formula, space group, case, functional, remark, ΔE (vs. Cmcm phase) [meV per atom]
C15 Mg2La, Fd-3m, -, PET-MAD-S 1.6 (machine-learned potential), -, -126.4
CaSi, F-43m, -, TPSS, doubtful: it includes the strain energy of another functional's geometry, 1343
scheelite-type barium tungstate, -, -, DFT (r2SCAN), doubtful, -93.01
InI, P63/mmc, -, DFT-PBEsol, -, 123.7
Ag2S (silver sulphide), "Fm-3m, no. 225", -, DFT-PBEsol, -, 58.52
galena (PbS), Fm-3m, -, DFT (r2SCAN), doubtful: it includes the strain energy of another functional's geometry, -22.36
rock-salt PbSe, Fm-3m, -, DFT-PBEsol, doubtful: it includes the strain energy of another functional's geometry, -48.54
HfSi2 (hafnium disilicide), "Fm-3m, no. 225", -, MACE-MPA-0 (machine-learned potential), -, 819.6
BaCuO2 (barium cuprate), "Cmmm, no. 65", -, r2SCAN+rVV10, doubtful: it includes the strain energy of another functional's geometry, 85.67
SrZrO3 (SZO), "Imma, no. 74", -, LAK, doubtful: it includes the strain energy of another functional's geometry, -1.92
SnTe (tin(II) telluride), "P63/mmc, no. 194", -, PW91, doubtful: it includes the strain energy of another functional's geometry, 11.83
N-phase sodium niobium oxide, -, -, MACE-MPA-0 (machine-learned potential), -, -12.18
rock-salt tin(II) sulfide, -, -, DFT-PBEsol, -, 27.88
alpha-SnSe, Pnma, -, DFT-PBE, doubtful: it includes the strain energy of another functional's geometry, -6.36
cubic strontium hafnate, "Pm-3m, no. 221", -, DFT-PBEsol, -, 33.46
NaOH (sodium hydroxide), "Pbcm, no. 57", -, PBEsol+D3, -, -18.79
tetragonal calcium titanium oxide, -, -, SevenNet-l3i5 (machine-learned potential), -, 7.23
α-cristobalite silicon dioxide, -, -, non-SCC DFTB (tight binding), -, -15.26
GeS (germanium monosulfide), "P63mc, no. 186", -, revPBE, doubtful: it includes the strain energy of another functional's geometry, 79.76
TlI, P63/mmc, -, rev-vdW-DF2, -, 104.5
AuO2 (gold dioxide), "Fd-3m, no. 227", -, DFT-PBEsol, doubtful: it includes the strain energy of another functional's geometry, 64.77
MgTi2O5 (magnesium dititanate), "Cmc21, no. 36", -, r2SCAN+rVV10, doubtful: it includes the strain energy of another functional's geometry, 21.25
ZrSi2 (zirconium disilicide), "Fm-3m, no. 225", -, PET-OMat-S (machine-learned potential), -, 859.7
bracewellite (HCrO2), -, -, MACE-MPA-0 (machine-learned potential), -, -50.99
rock-salt mercuric sulfide, -, initial space group R3m, PET-OMAD-S (machine-learned potential), doubtful: it includes the strain energy of another functional's geometry, -90.24
beta-tin Ge, I41/amd, -, DFT (r2SCAN), doubtful: it includes the strain energy of another functional's geometry, 250.5
CuSe (copper monoselenide), "P63/mmc, no. 194", -, PBEsol+D3(BJ), doubtful: it includes the strain energy of another functional's geometry, -33.41
ZrH4, "C2/c, no. 15", -, PET-OMat-S (machine-learned potential), doubtful: it includes the strain energy of another functional's geometry, 746.1
YSi (yttrium monosilicide), "Fm-3m, no. 225", -, DFT (r2SCAN), doubtful: it includes the strain energy of another functional's geometry, 395.1
LiNbO3-type lithium tantalate, -, -, DFT-PBE, doubtful: it includes the strain energy of another functional's geometry, -145.1